Calculated properties

Ge DB backed by three Ge atoms near the Ge(001)/GeO2 interface, 1.4 Å from interface 2 on the Ge side
functional: HSE
remark: one site in one model; one charge is only metastable; this method failed its lab check on Si and SiC
vertical charge transition level above the Ge VBM (charge +1 → 0): 0.19 eV
reorganization energy in the final charge state, q = +1 → 0: 0.50 eV
mass-weighted distortion ΔQ (+1/0): 9.0 amu^½ Å